DFT results

[r2SCAN+rVV10] isolated Ru adatom on W(110) whose top layer contains Ti at a fraction of 1/4 (remark: the added element's arrangement is assumed): distance to the nearest W atom (at its lowest site) = 2.40 Å, height above the clean surface's outermost atom (at its lowest site) = 1.69 Å, Bader charge (at its lowest site) = -0.76 e, magnitude of its Hirshfeld spin moment (at its lowest site) = 0.00 μB